{"compound": "CrMoO6", "space_group": "Amm2, no. 38", "system": "under biaxial strain of +3.6% in the (001) plane", "method": "PET-OMAD-S (machine-learned potential)", "V/N [Å^3/atom]": 14.2}
{"compound": "ScLaCaO4", "space_group": "I4mm, no. 107", "method": "MACE-MPA-0 (machine-learned potential)", "V/N [Å^3/atom]": 14.3}